Within HSE06@PBE, cubic perovskite BaZrO3 (ε = +2.4% along [111], all other strain components zero) is found to have a calculated minimum direct band gap of 5.159 eV. In the lab, unstrained BaZrO3 (cubic perovskite, Pm-3m) shows a smallest direct gap of 5.3 eV (Gamma-Gamma).
Within LDA, ZrNbN2 (I4_1/amd) ((001) in-plane biaxial strain of +2%) is found to have an out-of-plane strain ε⊥ for the (001) orientation of -0.717 %.
Within GGA-PBEsol, 2H-BaMnO3 (P63/mmc) (-0.75% biaxial strain in the (0001) plane) is found to have an a of 5.620 Å, a c of 4.878 Å, a mass density of 5.981 g/cc, a mean nearest-neighbour distance of 2.088 Å, a minimum distance from Mn to its nearest neighbors of 1.906 Å and a maximum distance from Mn to its first-shell neighbors of 1.906 Å. As measured, unstrained BaMnO3 (hexagonal, P63/mmc) has a = 5.699, c = 4.815 Å. As measured, unstrained BaMnO3 (β, hexagonal, P63/mmc) has a density of 6.07 g/cm³ (pycnometry).
Within PET-MAD-S 1.6 (machine-learned potential), K2NiF4-type Rb2MgF4 is found to have an E_f of -3.39 eV per atom.
Within WC, HgZn2Sn (F-43m) (at 3 GPa) is found to have a mean Fermi speed of 11.66 10⁵ m/s.
Within r²SCAN, B3P2Sb (Cmc2_1) (in the B3P2As lattice) is found to have a mean nearest-neighbour distance of 1.935 Å and a Sb-site bond length averaged over the 4 nearest neighbours of 2.150 Å.
PbRu2SnO6 (P4/mmm) was studied in BLYP (remark: doubtful), where its magnetization M equals 0.34 μB/atom.
ordered In0.125Ga0.875Se0.5S0.5 (Cm) (uniaxial strain ε = +1% along [010]) was studied in PBE+D3(BJ), where its ΔE vs. the undeformed cell equals 0.512 meV/atom and its stress along the uniaxial loading direction (positive for tension) equals 0.845 GPa.
Within GGA-PBE, Mo3Nb3Al2C4 (P-3m1) is found to have a DOS within ~0.4 eV of EF of 0.501 states/eV per atom.
ordered Cd0.5Zn0.5Al2O4 (F-43m) was studied in rSCAN (remark: doubtful: it includes the strain energy of another functional's geometry), where its E_f equals -2.78 eV per atom.
Fe2CoNi (P4mm) was studied in PET-OMat-S (machine-learned potential), where its lowest optical-branch frequency at the BZ center (negative for an imaginary mode) equals 71.58 cm^-1.
Within HSE06@PBE, CdZn5S4Se2 (P3m1) (uniaxial strain ε = +1.6% along [1-100]) is found to have a calculated electronic band gap of 2.21 eV.
ZnLa4HgSe8 (I-4) (-2% biaxial strain in the (001) plane) was studied in GGA-PBE, where its hole effective mass (harmonic mean over directions) equals 0.692 m_e, its ΔE vs. the undeformed cell equals 4.954 meV/atom and its direction-averaged in-plane stress σip (positive for tension) equals -1.173 GPa.
TaRuIrCo (Pmmm) was studied in GGA-PBEsol, where its average volume per atom equals 13.6 A^3/atom.
In2GaAs3 (P3m1) (+4.5% biaxial strain in (0001), no Poisson relaxation) was studied in r2SCAN+D4 (remark: doubtful: the gap is so narrow that the bands may be crossed or inverted), where its calculated minimum direct band gap equals 0.182 eV.
Within GFN1-xTB (tight binding), ordered In0.5Al0.5P (P-4m2) is found to have an average volume per atom of 23.8 A^3/atom.
Within LDA, a 2D form of GeSSe is found to have an E_f of -0.19 eV per atom.
Within GGA-PBE, TiYSc2O6 (R32) is found to have an E_f of -3.16 eV per atom.
Within GGA-PBE, ordered Cd0.5Zn0.5S0.125Te0.875 (Cm) is found to have an average volume per atom of 31.4 A^3/atom.
InGa2N3 (P6_3/mcm) was studied in rev-vdW-DF2, where its calculated electronic band gap equals 0.67 eV.
Within GGA-PBE, GaAl5PSb4As (Pm) is found to have a hole effective mass (harmonic mean over directions) of 0.159 m_e.
Co3Cu (Cmmm) was studied in WC, where its magnetization M equals 1.23 μB/atom.
Within PET-OMat-S (machine-learned potential), HgS (P6_3mc) (relaxed from P63mc polymorph 2) is found to have a C44 of 14.28 GPa, an energy relative to the P63mc (form 1) phase of 0.06 meV/atom, a Poisson's ratio νH in the Hill approximation of 0.344, an isotropic aggregate VP of 3.125 km s⁻¹, an aggregate shear-wave velocity VS of 1.523 km s⁻¹ and a ΘD (elastic) of 169.8 K. As measured, HgS (cinnabar, P3121) has a longitudinal speed of sound of 2.4 km/s and a transverse speed of sound of 1.27 km/s. As measured, HgS (phase not stated) has a Debye temperature of 152 K (calorimetric, extrapolated to 0 K).
Ag2Au7Sn3 (P3m1) was studied in MACE-MPA-0 (machine-learned potential), where its average volume per atom equals 19.8 A^3/atom.